α-quartz SiO2 [P3221], vacancy of O, net spin 1 μB at charge +1 and 0 μB at charge 0, in a metastable form at charge 0
functional: HISS
remark: one charge is never the lowest (negative U); such values missed their lab check
vertical emission energy for radiative capture of an electron by the defect in charge state +1: 1.54 eV
Franck-Condon photoionization energy for electron release from charge 0: 4.77 eV
vertical emission energy for radiative capture of a hole by the defect in charge state 0: 4.20 eV
vertical photoionization energy for hole emission from charge state +1: 7.43 eV

Si3N4 [P63/m], β-Si3N4-type structure, in compression along [10-10], other stresses relaxed
functional: HSE06 on r2SCAN geometries
remark: on a coarse k-mesh that may miss the band edges
band-gap energy at the highest point of the r2SCAN stress–strain curve: 4.49 eV

Sc-doped rutile TiO2 with 2 Sc replacing Ti and 1 O vacancy per 8 formula units, lowest arrangement found, (110) film clamped to the lattice of RuO2, space group Imm2, the ideal rutile cell's axes a ≤ b, single domain at 0 K and fixed strain
functional: LDA
remark: the same calculation in r2SCAN+rVV10 missed its lab check; for one orientation of the dopants; undoped rutile TiO2 comes out much too soft
average static dielectric constant: 32.7
total (electronic + ionic) out-of-plane dielectric constant: 19.2
total (electronic + ionic) dielectric constant along a: 27.7
static relative permittivity along the b axis: 27.7
c-axis static κ: 42.9

pair of B and Sc atoms, each substituting for Al, at the 180° domain wall on the (10-10) plane of wurtzite AlN, zigzag IDB*, defect charge 0 e, positions (0.333, 0.667, 0) and (-0.333, 0.333, -0.5) in fractions of the non-polar parent unit cell, 1 defect/93 Å² of domain wall, wall constrained to stay flat while moving
functional: r2SCAN on r2SCAN+rVV10 geometries
remark: not checked against measurements
highest overall energy barrier for domain-wall motion past the defect in the easier direction: 3.243 eV
overall migration barrier of the domain wall past the defect in the harder direction: 3.390 eV
total barrier to moving the same area of domain wall with no defect present: 3.110 eV

carbon [Fd-3m], under (110)[001] shear, all other stress components relaxed
functional: PBEsol
shear component of the Cauchy stress at an imposed shear strain of 1.4%: 8.03 GPa
shear component of the Cauchy stress at an imposed shear strain of 3.5%: 20.0 GPa
shear component of the Cauchy stress at an imposed shear strain of 7%: 39.6 GPa
shear component of the Cauchy stress at an imposed shear strain of 10.5%: 58.1 GPa
shear component of the Cauchy stress at an imposed shear strain of 14%: 74.8 GPa
shear component of the Cauchy stress at an imposed shear strain of 17.5%: 87.9 GPa

amorphous oxide with a metal composition of In:Ga:Zn = 1:4:1, O atom (bonded to 1 In, 1 Ga and 1 Zn; to 1 In, 2 Ga and 1 Zn without the defect; 2.93 Å from the defect) at interstitial H (charge -1; as H on metal; nearest metals Zn at 1.6 Å, Ga at 1.8 Å, Ga at 2.7 Å, Ga at 3.4 Å and Ga at 3.4 Å)
functional: r²SCAN
remark: such values missed their lab check; a learned potential made the glass; usually not the lowest form at this charge
C_Q (e²qQ/h) of ¹⁷O: -3.74 MHz
electric field gradient asymmetry parameter: 0.83

indium gallium oxide (amorphous, 1 In per 2 Ga), O atom (bonded to 2 In and 1 Ga; 3.23 Å from the defect) at an O vacancy (charge 0; the missing O was bonded to 4 In; nearest metals In at 1.9 Å, In at 2.1 Å, In at 2.2 Å, Ga at 3.3 Å and In at 3.6 Å)
functional: r²SCAN
remark: not checked against measurements; a learned potential made the glass; with the core hole its sign may differ
O 1s XPS binding energy shift (initial-state approximation) referenced to the mean of all O sites in the defect-free film: 0.27 eV
initial-state chemical shift of the O 1s XPS binding energy from the same atom's defect-free value: 0.05 eV

monoclinic hafnia [P2_1/c], Sr_{Hf} center, spin magnetic moments of 1 and 0 μB in charge states -1 and -2, respectively
functional: HSE06
remark: one charge is never the lowest (negative U); such values missed their lab check
effective phonon energy at charge -1, -1/-2 configuration coordinate: 28 meV
Franck–Condon shift d_FC in charge state -2, from the geometry of charge state -1: 1.65 eV
HR factor, q = -2, starting at the q = -1 geometry: 51
effective phonon energy at charge -2, -1/-2 configuration coordinate: 29 meV
0 K emission peak width (FWHM) for capture of a CBM electron by the -1 charge state: 0.62 eV

a free-standing (100) film of 8 cation layers cut from tetragonal (P42/nmc) Hf0.5Zr0.5O2, indexed on a 3.6 × 3.6 × 5.2 Å cell, Hf and Zr in alternate planes, with 3 × (O replaced by 2 F) on each face per 37 Å² cell
functional: r2SCAN+rVV10
remark: not checked against measurements; it may have no barrier to the lower form; only metastable
deviation of the cation interplanar spacing d_7,8 from its bulk value (planes indexed from the higher-vacuum-level surface): -4.7 %

clean Cu(110), full inhibitor layer of aniline (bound by aniline → C6H6N* + ½ H2), 1.08 nm² periodic slab, molecular surface concentration 3.7 nm⁻²
functional: RPBE//r2SCAN+rVV10
remark: r2SCAN+rVV10 missed its lab check on layers' densities and losses
average energy change of the reaction per molecule: 0.51 eV
reaction energy for returning the most weakly bound molecule to the layer: 0.59 eV

MFM capacitor at V = 0 (film: Pca21 Hf0.5Zr0.5O2 (111), both electrodes: Ru (0001)), 6 cation planes thick, ordered alloy, hcp Ru strained to fit the film, abrupt single-domain model, polarization counted from cubic fluorite, with Nb in place of all the outermost cations and 1/2 O added for each outermost cation at its top interface, polarized toward the top interface
functional: LDA on r2SCAN+rVV10 geometries
remark: not checked against measurements; the film became distorted at an interface
out-of-plane electric field in the film (negative when opposite to the polarization): -0.8 MV/cm

B2Co2Y [I4/mmm], monocrystalline, zero surface specularity, mean over crystallographic orientations
functional: RPBE + a Boltzmann size-effect model
remark: not checked against measurements; its bulk resistivity comes from a calculation that missed its lab check
electrical resistivity as a 5 nm thin film at 295 K: 28.6 μΩ·cm
electrical resistivity as a 10 nm thin film at 295 K: 21.2 μΩ·cm
electrical resistivity as a 20 nm thin film at 295 K: 17.2 μΩ·cm
electrical resistivity as a 50 nm thin film at 295 K: 14.8 μΩ·cm

Co(cyclo[CCHCHCHCH])Cp adsorbed on Co(0001)
functional: rev-vdW-DF2
remark: this method missed its lab check
reaction energy of formation from solid cobalt, gaseous CH4 and gaseous H2: 9.91 eV

step in which adsorbed CH3C(CH2)C(CH2)CH2 and adsorbed O react to give adsorbed CH3C(CH)C(CH2)CH2 and adsorbed OH on Ru(10-15)
functional: harmonic transition-state theory on r2SCAN+rVV10//rev-vdW-DF2
remark: the same calculation in rev-vdW-DF2 missed its lab check on barriers
common logarithm of the rate constant of the forward reaction in s⁻¹ per site, at 200 °C and unit coverages: -6.0
common logarithm of the rate constant of the forward reaction in s⁻¹ per site, at 300 °C and unit coverages: -2.7
common logarithm of the rate constant of the forward reaction in s⁻¹ per site, at 400 °C and unit coverages: -0.3
log10 of the reverse rate coefficient in s⁻¹ per surface site at 300 °C, for unit coverages of the reacting species: -0.8

amorphous InGaZnO4 (cooled at 270 K/ps), O atom (neighbours Ga at 1.80 Å (which has 4 O), Ga at 1.86 Å (4 O), In at 2.38 Å (6 O)), defect-free, quenched sample 1, 1 eV broadening, energy scale calibrated to ZnO's measured peak
functional: LAK with a full core hole on r2SCAN geometries
remark: not checked against measurements; a learned potential made the glass
oxygen K-edge photoabsorption cross section at peak 1 of 3: 1.51 Mb
peak absorption cross section at the oxygen K edge (2nd peak out of 3): 0.62 Mb
σ_peak (O K-edge XAS, peak 3 of 3): 0.40 Mb

clean Mo(110), reacted SiMe3(NMe2) (split into C4H12NSi (on Mo) and CH3 (on Mo)), 0.89 nm⁻² coverage
functional: r2SCAN on r2SCAN+rVV10 geometries
remark: other products may be lower
work function after adsorption: 3.48 eV